Simulation summary

Within HSE, the (110) surface of Cu2Al2TeSe3 (space group C2) (ending in Se over Al, from the bulk band edges) is found to have an E_vac − E_VBM of 5.78 eV. CaMoO6Sr2(001) surface (space group P21/c, #14) (top layer 2 O, then CaMo, from the bulk band edges) was studied in r²SCAN, where its E_vac − E_VBM equals 6.06 eV.